When lutetium niobium oxide (LuNbO₄) [P2/c] ((001) biaxial strain, ε = +0.75%) is calculated with DFT (r2SCAN), the longest distance from O to its first shell of neighbours is 1.965 Å and the strain normal to the (001) plane is -0.551 %.
When GaAs [Fm-3m] (on the lattice of InAs) is calculated with PW91, the density of states within about 0.2 eV of the Fermi level is 0.683 states/eV per atom and the mean Fermi velocity is 8.482 10⁵ m/s.